Simulation summary

When the (Al_Si + Cu_i) complex in α-quartz SiO2 (charge -1, spin 1/2, about C2 symmetry, nucleus: O with 1 Si at 1.60 Å, 1 Al at 1.75 Å and 1 Cu at 2.07 Å, 2.07 Å from the atom with the most spin, mean of 2 alike) is calculated with DD-PBE0 on HSE06 geometries (remark: this charge is never the stable one), the isotropic ¹⁷O hyperfine constant A_iso is -14.0 MHz, the oxygen-17 anisotropic hyperfine constant b, defined by A∥ = a + 2b is -1.86 MHz, the electric quadrupole interaction constant eQV_zz/h of O-17 is -3.72 MHz and the site spin magnetisation (Voronoi-cell integration) is 0.013 electrons.
We ran r2SCAN meta-GGA on an extra molybdenum atom in organosilicate glass (SiCOH) with one methyl group per three Si (charge +1, mean over cells' lowest sites) (remark: the glass is a bond-switching model) and found that its Bader effective charge of Mo, positive for electron loss is 0.88 e and its total spin magnetic moment is 5 Bohr magnetons.
We ran PBE0-D3(BJ)//ωB97X-D3(BJ) on the gas-phase ion-pair formation e⁻ + InH2Me → InHMe⁺ + H⁻ + e⁻ (remark: not checked against measurements) and found that its thermochemical threshold E_th(0 K) is 8.54 eV.
When CH2CCH(ads) → CHCCH(ads) + H(ads) on the Ru(10-11) surface is calculated with rev-vdW-DF2 (remark: this method missed its lab check), the E_a from the adsorbed reactant is 0.35 eV.
We ran r²SCAN on r²SCAN+rVV10 geometries on a surface O atom (bonded to Zn and Ga, and to Ta of the adsorbate; 0.2 Å below the adsorbate-free surface's top heavy atom) beside reacted Ta(NMe2)5 (turned into C10H31N5Ta (with H from the slab, on Ga and O)) on am-InGaZnO4 with a surface OH concentration of 6.9 per nm² (coverage 0.86 per nm²) (remark: one small patch, and a learned potential made the glass; the surface is metastable, as it has a lower form; other products may be lower) and found that its Bader effective charge of oxygen in the ground state is -1.25 e and its QTAIM charge of O in the presence of the core hole, including the hole's charge is -0.79 e.
When nickel on the silicon sublattice at the Si core of a basal 30° Shockley partial in SiC (space group No. 186) (4H polytype, Burgers vector 1/3⟨1-100⟩, line along ⟨11-20⟩, glide plane (0001), core structure: glide set, with its core atoms paired along the line, one defect per 12.3 Å of line) is calculated with r2SCAN meta-GGA (remark: not checked against measurements), the 0/-1 charge-state transition energy at the dislocation core, referenced to the bulk valence band edge is 1.42 eV, the bulk defect level (+1/0) above E_v is 0.33 eV, the bulk defect level (0/-1) above E_v is 0.77 eV and the bulk defect level (-1/-2) above E_v is 2.13 eV.
We ran one-shot HSE06 on r²SCAN+rVV10 orbitals and geometries on an isolated slab with 3 metal-atom layers built from bulk ferroelectric Pca21 Hf0.5Zr0.5O2 in the (001) orientation (polar axis c, Hf and Zr in alternate planes, with 1 × (OH⁻ added on the positive face and H⁺ added on the negative face) per 26 Å² cell) (remark: not checked against measurements) and found that its surface energy (mean of both faces, relative to the crystal and free H2O at 0 K) is 1.2 J m⁻², its E − E_ref (ref.: bulk monoclinic P21/c with isolated H2O at 0 K) is 731.0 meV per cation, its E(parent bulk) − E(monoclinic P21/c bulk) is 66.7 meV per cation and its H2O uptake energy of the bare film, normalised to the number of charge pairs placed on its faces (negative if favourable) is -3.140 eV.
When the cleavage of an isolated Ag(N2)⁻ ion into Ag⁻ and neutral N2 is calculated with ωB97M-V//ωB97X-D3(BJ) (remark: not checked against measurements), the E_diss at 0 K is 0.03 eV.
We ran HSE06 hybrid DFT on defect complex of W_Ga and H near the interface of amorphous Al2O3 on amorphous InGaZnO4 (2.4 Å into the amorphous InGaZnO4 from interface 1) (remark: one site in one model; not checked against measurements) and found that its dissociation energy for release of a free H atom, E_F = E_VBM of a-InGaZnO4 is 5.50 eV, its dissociation energy for release of a free H atom, E_F at midgap of a-InGaZnO4 is 4.19 eV and its hydrogen binding energy (positive when bound, relative to the free atom) for E_F at the bottom of the conduction band of amorphous InGaZnO4 is 2.88 eV.
When the aqueous equilibrium [Ca(OH)(H2O)6]⁺ + H2O ⇌ [Ca(OH)2(H2O)6] + H⁺ is calculated with r²SCAN-D4/SMD//B3LYP-D4 with no outer waters and a literature proton hydration energy (remark: the same calculation in ωB97M-V/SMD missed its lab check; the method's mean absolute error on like measurements is 4.0 log units), the pKa (25 °C) is 15.0.
We ran r²SCAN+rVV10 on polar o-phase ZrO2 (Pca2_1) doped with Y on 6.25% of cation sites, with 1.56% of the O sites vacant for charge compensation and a further 3.12% vacant uncompensated (stress-free, one quasi-random Zr30Y2O61 cell) and found that its cell volume divided by the number of cation sites is 34.06 Å^3 and its mean polar off-site displacement of the anion sublattice from fluorite is 0.267 Å.
We ran HSE06+rVV10 on r²SCAN+rVV10 geometries on K adatom on free-standing 1H-WSe2 monolayer with a WSe_6 vacancy, one W removed with all six nearest Se (remark: the same calculation in r2SCAN+rVV10 missed its lab check; the empty opening is metastable) and found that its adsorption energy at the most stable site, relative to the isolated atom (positive = bound) is 3.47 eV, its relative energy of the permeation transition state (reference: isolated atom) is -2.72 eV, its energy at the most stable site relative to an adatom on the pristine sheet is -2.33 eV and its saddle-point energy for permeation through the sheet, relative to an adatom on the pristine sheet is -1.57 eV.
When the reaction Si-OH + NH3 → Si-NH2 + H2O of one molecule with one Si-OH bond in amorphous SiO2 with one OH group per six Si atoms (Si36O75H6 model) (mean over 3 typical bonds) is calculated with r²SCAN on r²SCAN+rVV10 geometries (remark: barely checked against measurements; the glass is a bond-switching model; probably about 0.2 eV too low, to judge by coupled cluster on molecules), the transition-state energy relative to the gas-phase molecule and pristine glass is 1.46 eV and the E_a (from the molecule's lowest state next to the bond) is 1.63 eV.
We ran ωB97M-V//ωB97X-D3(BJ) on gaseous V(O)H⁻ (anion of: hydridooxovanadium) and found that its 2S+1 (ground state) is 4.
When isolated Ti adatom on an unsupported 1T-SnSe2 monolayer is calculated with r²SCAN+rVV10 with spin–orbit coupling (remark: a shallow level, mostly set by the cell's size; depends on the cell's size; the same atoms are lower as another defect; such values missed their lab check), the donor level (0/1+) above E_v is 0.65 eV, the donor level (0/1+) below E_c is 0.42 eV and the (+1/0) transition level referenced to vacuum is -5.64 eV.
We ran ωB97M-V//ωB97X-D3(BJ) on removal of one neutral hydrogen atom from CH3Cl⁺ in vacuum to leave CH2Cl⁺ (remark: not checked against measurements) and found that its E_diss at 0 K is 1.75 eV.
We ran ωB97M-V//ωB97X-D3(BJ) on the gas-phase dissociation SiCl3(Me-amd)⁺ → SiCl3⁺ + Me-amd (Me-amd: N,N'-dimethylacetamidinato) (remark: not checked against measurements) and found that its E_diss at 0 K is 3.68 eV.
When a molecule of O2 occupying an interstice in an amorphous oxide of In and Ga in the atomic ratio 2:1 (at a site beside a void where it rests at charge 0 as a triplet O2 molecule, with O bonded to no metal, and O bonded to no metal, Fermi level at the conduction band minimum, against O2 gas) is calculated with HSE06 hybrid DFT (remark: a learned potential made the glass; not checked against measurements, and a related check on crystals missed; without dispersion; one site in one model), the formation energy of the defect in the 0 charge state is 1.02 eV, the formation energy of the defect in the -1 charge state is 0.60 eV and the formation energy of the defect in the -2 charge state is 0.92 eV.
We ran ωB97M-V//ωB97X-D3(BJ) on the gas-phase dissociation GeMeI⁻ → GeMe⁻ + I (remark: not checked against measurements) and found that its E_diss at 0 K is 3.35 eV.
We ran PBEsol on HSE06 geometries on Si_Hf in hafnon (HfSiO4) (charge +2, spin 1, about C1 symmetry, nucleus: Hf with 8 O at 2.05 to 2.56 Å, 4.07 Å from the atom with the most spin) (remark: a lower, rearranged state exists; the isotropic part lacks core polarization) and found that its A_iso(¹⁷⁷Hf) is -6.01 MHz and its ¹⁷⁷Hf anisotropic hyperfine parameter b (A∥ = a + 2b) is 0.13 MHz.
When a B atom (in B2H5; bonded to 4 H and B) of the adsorbed product of the step O-H* + B2H6 → O-B2H5* + H2 on hydroxylated α-Al2O3(0001) surface with 15.3 bridging OH groups per nm² (coverage 0.73 per nm²) is calculated with HSE06 ΔSCF on r²SCAN+rVV10 geometries (remark: its lab check passed, but had no case like this; the product may have lower forms), the B 1s XPS peak position on a binding-energy scale zeroed at the adsorbate-free surface's vacuum level and calibrated with one measured line is 193.86 eV.
We ran LAK on r²SCAN geometries on an In atom (bonded to 5 O; 3.95 Å from the defect) at an O vacancy holding one H (charge +1; as H on metal; the missing O was bonded to 1 In, 1 Ga and 2 Zn; nearest metals Ga at 1.8 Å, Zn at 2.0 Å, In at 2.1 Å, Zn at 2.7 Å and Zn at 3.0 Å) in amorphous oxide with a metal composition of In:Ga:Zn = 5:1:6 (remark: such values missed their lab check, which had only other elements; a learned potential made the glass) and found that its nuclear quadrupole interaction constant C_Q(¹¹⁵In) is 186 MHz.
When the initial uptake of tricarbonyl(trimethylenemethane)ruthenium after the inhibitor butylphosphonic acid (100 Pa; a layer with a one-molecule gap in each cell wherever it stays, which leaves SiOCH with none) on bare Ru(0001) vs. methylated amorphous SiO2 standing in for SiOCH, σ(Si-CH3) = 2.8 nm⁻², σ(OH) = 1.4 nm⁻² (precursor at 10 Pa) is calculated with transition-state theory on rev-vdW-DF2//r²SCAN+rVV10 (no better than guessing on published processes) (remark: this method missed its lab check on sticking probabilities; first steps on ideal surfaces, not a film's selectivity; one patch of a glass that a learned potential made; the slab may have a lower form; this approach missed its lab check on selectivity; uptake on Ru(0001) is rough; uptake on SiOCH may be too low), the log10 of the Ru(0001)/SiOCH uptake rate ratio at 150 °C is -17.4.
When the protolysis reaction AlF3(g) + (CH3)2NNH2(g) → Al(CH3N(CH3)NH)F2(g) + HF(g) is calculated with PBE0-D3(BJ)//ωB97X-D3(BJ), the H(products) − H(reactants) at 298 K is 52.2 kJ mol⁻¹.